{"formula": "Ni3C", "sg": "R-3c", "case": "Pd substituting for Ni, 1 in 24", "xc": "HSE06 hybrid DFT", "density of states within about 0.4 eV of the Fermi energy [states/eV per atom]": 0.350}
{"formula": "monoclinic hafnium molybdenum germanide (Hf4MoGe3)", "sg": "C2/c, #15", "case": "Si-on-Ge substitution (SiGe) (next to 2 Ge and 8 Hf), sublattice concentration 1/12", "xc": "r2SCAN+SOC", "density of states within about 0.4 eV of the Fermi energy [states/eV per atom]": 0.498}
{"formula": "tetragonal hafnium silicide (Hf3Si2)", "sg": "P4/mbm, #127", "case": "Cd-on-Hf substitution (CdHf) (4-fold site), 16.7% Cd doping", "xc": "LDA+SOC", "density of states within about 0.4 eV of the Fermi energy [states/eV per atom]": 0.436}
{"formula": "trigonal nickel bismuth telluride (NiBiTe)", "sg": "P3m1, #156", "case": "In-on-Bi substitution (InBi), sublattice concentration 1/9", "xc": "BLYP", "density of states within about 0.4 eV of the Fermi energy [states/eV per atom]": 0.472}
{"formula": "orthorhombic zirconium gallium antimonide (Zr5Ga2Sb)", "sg": "Fmmm, #69", "case": "neutral Zr antisite on the Ga site (ZrGa), supercell size: 32 atoms", "xc": "GGA-PBEsol", "density of states within about 0.4 eV of the Fermi energy [states/eV per atom]": 0.938}
{"formula": "Sc2NiAl8", "sg": "P4/mmm", "case": "Lu substituting for Sc, 1 in 8", "xc": "HSE06 hybrid DFT", "density of states within about 0.4 eV of the Fermi energy [states/eV per atom]": 0.266}
{"formula": "tetragonal Ca2Pt4Zn3Sn intermetallic", "sg": "P-4m2, #115", "case": "neutral Ca monovacancy (VCa), supercell size: 30 atoms", "xc": "r2SCAN meta-GGA", "density of states within about 0.4 eV of the Fermi energy [states/eV per atom]": 0.341}
{"formula": "4H(b)-tantalum diselenide", "case": "Ni-on-Ta substitution (NiTa) (site 2 of 2), sublattice concentration 1/12", "xc": "rVV10", "density of states within about 0.4 eV of the Fermi energy [states/eV per atom]": 0.591, "spin polarization around the Fermi energy [%]": 1.94, "maximum site-projected spin moment [μ_B]": 0.817}
{"formula": "tetragonal strontium zinc silicide (SrZn4Si3)", "sg": "P4/mmm, #123", "case": "Zr-on-Sr substitution (ZrSr), sublattice concentration 1/4", "xc": "r2SCAN+SOC", "density of states within about 0.4 eV of the Fermi energy [states/eV per atom]": 0.256}
{"formula": "orthorhombic LiIrSn4 intermetallic", "sg": "Fmmm, #69", "case": "Cu-on-Li substitution (CuLi), sublattice concentration 1/4", "xc": "SOGGA", "density of states within about 0.4 eV of the Fermi energy [states/eV per atom]": 0.256}
{"formula": "tetragonal SrPd2ZnGa intermetallic", "sg": "I-4m2, #119", "case": "neutral Sr monovacancy (VSr), supercell size: 25 atoms", "xc": "HSE06 hybrid DFT", "density of states within about 0.4 eV of the Fermi energy [states/eV per atom]": 0.347}
{"formula": "tetragonal Ag12Ga3Sn intermetallic", "sg": "P4/mmm, #123", "case": "Pb-on-Ga substitution (PbGa) (site 2 of 2), sublattice concentration 1/6", "xc": "optB86b-vdW", "density of states within about 0.4 eV of the Fermi energy [states/eV per atom]": 0.318}
{"formula": "Nb2W2STe7", "sg": "P3m1", "case": "neutral Li interstitial, 36-atom cell", "xc": "HISS", "density of states within about 0.4 eV of the Fermi energy [states/eV per atom]": 0.328}
{"formula": "CsCl-type ruthenium monosilicide", "sg": "Pm-3m, #221", "case": "Pt-on-Ru substitution (PtRu), sublattice concentration 1/16", "xc": "BEEF-vdW", "remark": "doubtful", "density of states within about 0.4 eV of the Fermi energy [states/eV per atom]": 0.373}
{"formula": "Mn2B", "sg": "I4/mcm", "case": "V substituting for Mn, 1 in 16", "xc": "BLYP", "density of states within about 0.4 eV of the Fermi energy [states/eV per atom]": 0.975}
{"formula": "Cu3AsS4", "sg": "P-43m", "case": "In substituting for Cu, 1 in 12", "xc": "HSE06 hybrid DFT", "density of states within about 0.4 eV of the Fermi energy [states/eV per atom]": 0.175}
{"formula": "orthorhombic tantalum molybdenum selenide (TaMo3Se8)", "sg": "Pmm2, #25", "xc": "r2SCAN+D3(BJ)", "density of states within about 0.4 eV of the Fermi energy [states/eV per atom]": 0.297}
{"formula": "orthorhombic Ca2PdPt5Al4 intermetallic", "sg": "Cmmm, #65", "xc": "DFT-LDA", "remark": "doubtful", "density of states within about 0.4 eV of the Fermi energy [states/eV per atom]": 0.262}
{"formula": "trigonal barium scandium iridium oxide (BaScIrO6)", "sg": "P312, #149", "case": "neutral H interstitial defect (H_i), supercell size: 27 atoms", "xc": "GGA-PBEsol", "remark": "doubtful: the cell isn't fully relaxed", "density of states within about 0.4 eV of the Fermi energy [states/eV per atom]": 0.458, "spin polarization around the Fermi energy [%]": 21.90, "net magnetic moment of the simulation cell (spin only) [μ_B]": 1.96, "maximum site-projected spin moment [μ_B]": 0.866}
{"formula": "orthorhombic lanthanum rhodium nickel arsenide (La2Rh4NiAs3)", "sg": "C222, #21", "xc": "AM05", "density of states within about 0.4 eV of the Fermi energy [states/eV per atom]": 0.830, "spin polarization around the Fermi energy [%]": -5.38, "maximum site-projected spin moment [μ_B]": 0.229}
{"formula": "A15 Nb3Au", "xc": "vdW-DF3-opt1", "density of states within about 0.4 eV of the Fermi energy [states/eV per atom]": 1.183}
{"formula": "monoclinic scandium bismuth selenide (Sc3Bi2Se)", "sg": "C2/m, #12", "xc": "HSE06 hybrid DFT", "density of states within about 0.4 eV of the Fermi energy [states/eV per atom]": 0.354}
{"formula": "tetragonal Zr3Pd5 intermetallic", "sg": "P4/mmm, #123", "xc": "GGA-PBEsol", "density of states within about 0.4 eV of the Fermi energy [states/eV per atom]": 0.598}
{"formula": "rhombohedral perovskite LaCuO3", "case": "Ta-on-Cu substitution (TaCu), sublattice concentration 1/8", "xc": "GGA-PBEsol", "density of states within about 0.4 eV of the Fermi energy [states/eV per atom]": 0.270}